Crystal; Method; Remark; Electron barrier height [eV]; Hole barrier height [eV]
Sc3Si5 on a Si(001) substrate, with interfacial Al; r2SCAN with HSE06 band edges; this method failed its lab check; 0.06; 1.05